Simulation summary

Pd$_{10}$ZnCd [No. 123] was studied in MACE-MPA-0 (machine-learned potential), where its ΔH$_{mix}$ relative to Pd$_5$Zn (P4/mmm) and Pd$_5$Cd (P4/mmm) equals 15.01 meV atom⁻¹.